Calculated properties

Within DFT (PBEsol), BaPtZn3 (Cmc21, no. 36) is found to have a compression modulus of 57 GPa.